{"formula": "otherwise hydrogen-covered, 2×1-reconstructed (001) surface of silicon", "case": "reaction Ga(CH3)2* + H* → GaCH3* + CH4(g) (elimination from an adsorbed fragment; the group's CH3 leaves with the other site's H, and its Ga atom bonds to that site) at the two atoms of one dimer (Si-Ga(CH3)2 and Si-H), simulation cell of area 2.36 nm²", "xc": "HSE06-D3(BJ)//r2SCAN+rVV10", "remark": "its k-points omit Γ, so the gap may be too wide", "lowest unoccupied level of the slab (after the step, with any gaseous product gone, relative to vacuum) [eV]": -3.15}